First-principles data

crystal & system & theory & remark & result \\
\hline
amorphous Ga-Zn-O with Ga:Zn = 1:1 & O atom (bonded to 2 Ga and 1 Zn; 2.87 Å from the defect) at interstitial H (charge -1; as H on metal; nearest metals Zn at 1.6 Å, Ga at 2.1 Å, Ga at 2.4 Å, Zn at 3.0 Å and Zn at 3.1 Å) & HSE06 on r2SCAN geometries & such values missed their lab check; a learned potential made the glass; usually not the lowest form at this charge & electric quadrupole coupling constant C_Q of the O-17 nucleus 4.66 MHz \\
amorphous multicomponent oxide with In, Ga and Zn cations in a mole ratio of 1:4:1 & O atom (bonded to 2 Ga and 1 Zn at 1.84 to 1.97 Å), non-defective cell, melt-quench realization 8 & LAK on r2SCAN geometries & such values missed their lab check; a learned potential made the glass; the sign means little, as η is near 1 & electric quadrupole coupling constant C_Q of the O-17 nucleus -4.61 MHz \\
amorphous In-Ga-O with In:Ga = 3:1 & O atom (bonded to 3 In; 2.56 Å from the defect) at an O vacancy (charge +2; the missing O was bonded to 4 In; nearest metals In at 2.2 Å, In at 2.4 Å, In at 2.7 Å, In at 2.7 Å and In at 3.3 Å) & LAK on r2SCAN geometries & such values missed their lab check; a learned potential made the glass; includes a lasting rearrangement of the glass & electric quadrupole coupling constant C_Q of the O-17 nucleus 4.71 MHz \\
amorphous In-Ga-Zn oxide (In:Ga:Zn = 5:1:6) & O atom (bonded to 1 Ga and 3 Zn; 3.00 Å from the defect) at an O vacancy (charge 0; the missing O was bonded to 2 In and 1 Ga; nearest metals In at 1.6 Å, Ga at 1.7 Å, In at 2.4 Å, Zn at 3.3 Å and In at 3.6 Å) & DFT (r2SCAN) & such values missed their lab check; a learned potential made the glass; it may ionize in a larger cell; the sign means little, as η is near 1 & electric quadrupole coupling constant C_Q of the O-17 nucleus -2.53 MHz; EFG asymmetry parameter η 0.99 \\
amorphous multicomponent oxide with In, Ga and Zn cations in a mole ratio of 3:2:1 & O atom (bonded to 1 In, 1 Ga and 1 Zn; 2.59 Å from the defect) at interstitial H (charge -1; as a hydroxyl; nearest metals Ga at 2.4 Å, In at 2.8 Å, Zn at 2.9 Å, Zn at 3.0 Å and Ga at 3.6 Å) & LAK on r2SCAN geometries & such values missed their lab check; a learned potential made the glass; it may ionize in a larger cell; metals trap two of the electrons, and in HSE06 such forms are almost never as stable as charge +1; includes a lasting rearrangement of the glass & electric quadrupole coupling constant C_Q of the O-17 nucleus 4.15 MHz \\
amorphous In-Ga-Zn oxide (In:Ga:Zn = 10:1:1) & O atom (bonded to 3 In; 3.28 Å from the defect) at an O vacancy holding one H (charge +1; as H on metal; the missing O was bonded to 4 In; nearest metals In at 2.0 Å, In at 2.5 Å, In at 2.6 Å, In at 3.4 Å and In at 4.2 Å) & HSE06 on r2SCAN geometries & such values missed their lab check; a learned potential made the glass & electric quadrupole coupling constant C_Q of the O-17 nucleus 4.58 MHz \\
amorphous Ga-Zn-O with Ga:Zn = 1:5 & O atom (bonded to 2 Ga and 2 Zn; 2.86 Å from the defect) at an O vacancy holding one H (charge -1; as H on metal; the missing O was bonded to 2 Ga and 1 Zn; nearest metals Ga at 1.6 Å, Zn at 2.0 Å, Ga at 2.9 Å, Zn at 3.0 Å and Zn at 3.3 Å) & HSE06 on r2SCAN geometries & such values missed their lab check; a learned potential made the glass; metals trap two of the electrons, and in HSE06 such forms are almost never as stable as charge +1 & electric quadrupole coupling constant C_Q of the O-17 nucleus 4.38 MHz \\
amorphous Ga-Zn-O with Ga:Zn = 5:1 & O atom (bonded to 3 Ga; 3.45 Å from the defect) at an O vacancy (charge 0; the missing O was bonded to 3 Ga; nearest metals Ga at 1.5 Å, Ga at 1.6 Å, Ga at 2.3 Å, Ga at 3.4 Å and Ga at 3.4 Å) & HSE06 on r2SCAN geometries & such values missed their lab check; a learned potential made the glass & electric quadrupole coupling constant C_Q of the O-17 nucleus 3.57 MHz \\
amorphous In-Zn-O with In:Zn = 1:5 & O atom (bonded to 4 Zn at 1.91 to 2.03 Å), non-defective cell, melt-quench realization 6 & r2SCAN with semicore states & such values missed their lab check; a learned potential made the glass & electric quadrupole coupling constant C_Q of the O-17 nucleus 2.18 MHz \\
amorphous In-Zn oxide (In:Zn = 2:1) & O atom (bonded to 2 In and 2 Zn; 3.75 Å from the defect) at an O vacancy holding two H (charge +2; as one H on metal and a hydroxyl; the missing O was bonded to 4 In; nearest metals In at 1.9 Å, In at 2.0 Å, In at 2.4 Å, In at 2.6 Å and In at 3.3 Å) & LAK on r2SCAN geometries & such values missed their lab check; a learned potential made the glass; includes a lasting rearrangement of the glass; the sign means little, as η is near 1 & electric quadrupole coupling constant C_Q of the O-17 nucleus -3.97 MHz \\
amorphous In-Ga-O with In:Ga = 1:1 & O atom (bonded to 3 In and 1 Ga at 1.97 to 2.27 Å), non-defective cell, melt-quench realization 7 & r2SCAN with semicore states & such values missed their lab check; a learned potential made the glass & electric quadrupole coupling constant C_Q of the O-17 nucleus 1.18 MHz \\
amorphous multicomponent oxide with In, Ga and Zn cations in a mole ratio of 1:3:6 & O atom (bonded to 1 Ga and 3 Zn; 3.20 Å from the defect) at an O vacancy with one H 3.6 Å away (charge -1; as H on metal; the missing O was bonded to 4 Zn; the metals nearest to the vacant site are Zn at 1.6 Å, In at 1.6 Å, Zn at 1.9 Å, Zn at 3.3 Å and Zn at 3.5 Å) & HSE06 on r2SCAN geometries & such values missed their lab check; a learned potential made the glass; metals trap two of the electrons, and in HSE06 such forms are almost never as stable as charge +1 & electric quadrupole coupling constant C_Q of the O-17 nucleus 3.41 MHz \\
amorphous Ga-Zn oxide (Ga:Zn = 2:1) & O atom (bonded to 3 Ga at 1.82 to 1.91 Å), defect-free, quenched sample 7 & LAK on r2SCAN geometries & such values missed their lab check; a learned potential made the glass & electric quadrupole coupling constant C_Q of the O-17 nucleus 5.69 MHz \\
a-InGaZnO$_4$ model prepared by cooling at 3 K/ps & O atom (bonded to 2 In and 1 Zn; 3.56 Å from the defect) at an O vacancy with one H 3.7 Å away (charge -1; as H on metal; the missing O was bonded to 1 In, 1 Ga and 2 Zn; the metals nearest to the vacant site are Ga at 1.2 Å, Ga at 1.7 Å, Ga at 2.8 Å, Zn at 3.0 Å and In at 3.3 Å) & HSE06 on r2SCAN geometries & such values missed their lab check; a learned potential made the glass; it may ionize in a larger cell; metals trap two of the electrons, and in HSE06 such forms are almost never as stable as charge +1 & electric quadrupole coupling constant C_Q of the O-17 nucleus 4.77 MHz \\
amorphous In-Zn-O with In:Zn = 1:1 & O atom (bonded to 2 In and 2 Zn; 3.37 Å from the defect) at an O vacancy (charge +2; the missing O was bonded to 1 In and 2 Zn; nearest metals Zn at 2.0 Å, In at 2.1 Å, Zn at 2.4 Å, Zn at 3.4 Å and Zn at 3.4 Å) & LAK on r2SCAN geometries & such values missed their lab check; a learned potential made the glass; includes a lasting rearrangement of the glass & electric quadrupole coupling constant C_Q of the O-17 nucleus -2.18 MHz \\
amorphous In-Zn-O with In:Zn = 5:1 & O atom (bonded to 3 In at 2.09 to 2.14 Å), non-defective cell, melt-quench realization 5 & r2SCAN with semicore states & such values missed their lab check; a learned potential made the glass & electric quadrupole coupling constant C_Q of the O-17 nucleus 4.67 MHz \\
amorphous multicomponent oxide with In, Ga and Zn cations in a mole ratio of 1:2:1 & O atom (bonded to 2 Ga and 1 Zn; 3.97 Å from the defect) at interstitial H (charge -1; as a hydroxyl; nearest metals Ga at 2.4 Å, Ga at 2.5 Å, In at 3.1 Å, Ga at 3.3 Å and Ga at 3.3 Å) & LAK on r2SCAN geometries & such values missed their lab check; a learned potential made the glass; metals trap two of the electrons, and in HSE06 such forms are almost never as stable as charge +1; includes a lasting rearrangement of the glass & electric quadrupole coupling constant C_Q of the O-17 nucleus 4.83 MHz \\
amorphous multicomponent oxide with In, Ga and Zn cations in a mole ratio of 3:1:1 & O atom (bonded to 3 In; 3.46 Å from the defect) at an O vacancy (charge +2; the missing O was bonded to 3 In and 1 Zn; nearest metals In at 2.5 Å, In at 2.6 Å, Zn at 2.7 Å, In at 2.9 Å and In at 3.4 Å) & LAK on r2SCAN geometries & such values missed their lab check; a learned potential made the glass & electric quadrupole coupling constant C_Q of the O-17 nucleus 5.82 MHz \\
amorphous multicomponent oxide with In, Ga and Zn cations in a mole ratio of 1:1:4 & O atom (bonded to 2 In and 2 Zn at 1.99 to 2.19 Å), non-defective cell, melt-quench realization 5 & LAK on r2SCAN geometries & such values missed their lab check; a learned potential made the glass & electric quadrupole coupling constant C_Q of the O-17 nucleus 3.14 MHz \\
amorphous In-Zn-O with In:Zn = 1:2 & O atom (bonded to 1 In and 3 Zn; 2.45 Å from the defect) at an O vacancy holding two H (charge +2; as one H on metal and a hydroxyl; the missing O was bonded to 1 In and 3 Zn; nearest metals Zn at 1.7 Å, In at 1.9 Å, Zn at 2.2 Å, Zn at 2.7 Å and In at 3.3 Å) & LAK on r2SCAN geometries & such values missed their lab check; a learned potential made the glass & electric quadrupole coupling constant C_Q of the O-17 nucleus -2.90 MHz \\
amorphous multicomponent oxide with In, Ga and Zn cations in a mole ratio of 2:3:1 & O atom (bonded to 1 In and 2 Ga at 1.85 to 2.21 Å), non-defective cell, melt-quench realization 8 & LAK on r2SCAN geometries & such values missed their lab check; a learned potential made the glass & electric quadrupole coupling constant C_Q of the O-17 nucleus 3.84 MHz \\
amorphous In-Ga-O with In:Ga = 2:1 & O atom (bonded to 3 In and 1 Ga at 1.82 to 2.56 Å), non-defective cell, melt-quench realization 5 & LAK on r2SCAN geometries & such values missed their lab check; a learned potential made the glass & electric quadrupole coupling constant C_Q of the O-17 nucleus 3.39 MHz \\
amorphous multicomponent oxide with In, Ga and Zn cations in a mole ratio of 4:1:1 & O atom (bonded to 3 In; to 3 In and 1 Ga without the defect; 2.73 Å from the defect) at an O vacancy holding one H (charge -1; as H on metal; the missing O was bonded to 1 In and 2 Ga; nearest metals Ga at 1.6 Å, In at 1.7 Å, Ga at 2.1 Å, In at 3.5 Å and In at 3.6 Å) & HSE06 on r2SCAN geometries & such values missed their lab check; a learned potential made the glass; it may ionize in a larger cell; metals trap two of the electrons, and in HSE06 such forms are almost never as stable as charge +1 & electric quadrupole coupling constant C_Q of the O-17 nucleus 3.03 MHz \\
amorphous In-Ga-O with In:Ga = 1:5 & O atom (bonded to 1 In and 2 Ga at 1.81 to 2.08 Å), non-defective cell, melt-quench realization 7 & LAK on r2SCAN geometries & such values missed their lab check; a learned potential made the glass & electric quadrupole coupling constant C_Q of the O-17 nucleus 5.31 MHz \\
Ga$_2$O$_3$ with an amorphous structure & O atom (bonded to 3 Ga at 1.81 to 2.16 Å), non-defective cell, melt-quench realization 7 & LAK on r2SCAN geometries & such values missed their lab check; a learned potential made the glass & electric quadrupole coupling constant C_Q of the O-17 nucleus 5.33 MHz \\
amorphous Ga-Zn-O with Ga:Zn = 1:2 & O atom (bonded to 1 Ga and 2 Zn at 1.84 to 1.98 Å), non-defective cell, melt-quench realization 6 & LAK on r2SCAN geometries & such values missed their lab check; a learned potential made the glass & electric quadrupole coupling constant C_Q of the O-17 nucleus 4.10 MHz \\
amorphous multicomponent oxide with In, Ga and Zn cations in a mole ratio of 1:1:2 & O atom (bonded to 2 In and 2 Zn; 3.64 Å from the defect) at interstitial H (charge -1; as a hydroxyl; nearest metals Zn at 2.4 Å, In at 2.6 Å, In at 2.7 Å, Ga at 2.9 Å and Zn at 2.9 Å) & HSE06 on r2SCAN geometries & such values missed their lab check; a learned potential made the glass; it may ionize in a larger cell; metals trap two of the electrons, and in HSE06 such forms are almost never as stable as charge +1; includes a lasting rearrangement of the glass; the sign means little, as η is near 1 & electric quadrupole coupling constant C_Q of the O-17 nucleus 1.60 MHz \\
amorphous multicomponent oxide with In, Ga and Zn cations in a mole ratio of 5:1:3 & O atom (bonded to 3 In and 1 Ga at 1.88 to 2.42 Å), non-defective cell, melt-quench realization 5 & LAK on r2SCAN geometries & such values missed their lab check; a learned potential made the glass & electric quadrupole coupling constant C_Q of the O-17 nucleus 2.60 MHz \\
amorphous multicomponent oxide with In, Ga and Zn cations in a mole ratio of 2:1:2 & O atom (bonded to 2 In and 1 Zn at 1.92 to 2.10 Å), non-defective cell, melt-quench realization 5 & r2SCAN with semicore states & such values missed their lab check; a learned potential made the glass & electric quadrupole coupling constant C_Q of the O-17 nucleus 5.25 MHz \\